| crystal | symmetry | theory | result |
|---|---|---|---|
| monoclinic Ge2 Ru1 Y1 | P2_1/m, No. 11 | r²SCAN | ⟨q_Bader⟩(Y) 1.72 e; ⟨q_Bader⟩(Ru) -0.85 e; ⟨q_Bader⟩(Ge) -0.43 e |
| triclinic Bi1 Br6 Cu1 Rb1 | P1, No. 1 | r2SCAN+U+rVV10 | ⟨q_Bader⟩(Rb) 0.87 e; ⟨q_Bader⟩(Bi) 1.53 e; ⟨q_Bader⟩(Cu) 0.83 e; ⟨q_Bader⟩(Br) -0.54 e |
| rhombohedral B2 Hf1 O6 Ra1 | R-3c, No. 167 | r²SCAN | ⟨q_Bader⟩(Ra) 1.72 e; ⟨q_Bader⟩(Hf) 2.80 e; ⟨q_Bader⟩(B) 2.42 e; ⟨q_Bader⟩(O) -1.56 e |
| hexagonal Ca1 P4 Rh6 | P-6m2, No. 187 | r²SCAN | ⟨q_Bader⟩(Ca) 1.39 e; ⟨q_Bader⟩(Rh) -0.10 e; ⟨q_Bader⟩(P) -0.19 e |
| InGeF3 | Cm | r2SCAN+rVV10 | ⟨q_Bader⟩(In) 0.89 e; ⟨q_Bader⟩(Ge) 1.49 e; ⟨q_Bader⟩(F) -0.79 e |
| triclinic Ag1 Ba1 Cr2 O8 | P-1, No. 2 | r²SCAN | ⟨q_Bader⟩(Ag) 1.19 e; ⟨q_Bader⟩(Ba) 1.69 e; ⟨q_Bader⟩(Cr) 2.15 e; ⟨q_Bader⟩(O) -0.90 e |
| Mo2Ni6Cu | P42/mnm | r²SCAN | ⟨q_Bader⟩(Mo) 0.75 e; ⟨q_Bader⟩(Ni) -0.23 e; ⟨q_Bader⟩(Cu) -0.12 e |
| monoclinic Mo2 Pt5 Rh5 | C2/m, No. 12 | r²SCAN | ⟨q_Bader⟩(Mo) 1.19 e; ⟨q_Bader⟩(Rh) -0.08 e; ⟨q_Bader⟩(Pt) -0.40 e |
| Ca2Pd2Cu | Immm | r²SCAN | ⟨q_Bader⟩(Ca) 1.35 e; ⟨q_Bader⟩(Pd) -1.16 e; ⟨q_Bader⟩(Cu) -0.39 e |
| PtTe | R-3m | r2SCAN+rVV10 | ⟨q_Bader⟩(Pt) -0.38 e; ⟨q_Bader⟩(Te) 0.38 e |
| monoclinic As1 I4 Li1 | C2/c, No. 15 | r2SCAN+rVV10 | ⟨q_Bader⟩(Li) 0.90 e; ⟨q_Bader⟩(As) 0.65 e; ⟨q_Bader⟩(I) -0.39 e |
| Y12Ni5In | Immm | r²SCAN | ⟨q_Bader⟩(Y) 1.08 e; ⟨q_Bader⟩(Ni) -2.08 e; ⟨q_Bader⟩(In) -2.52 e |